{"formula": "monoclinic Cu₂HgSnTeS₃", "sg": "#8", "xc": "HSE06 hybrid DFT", "V/N [Å³ per atom]": 23.6}
{"formula": "monoclinic Cu₂SiS₃", "sg": "#5", "xc": "HSE06 hybrid DFT", "V/N [Å³ per atom]": 17.9}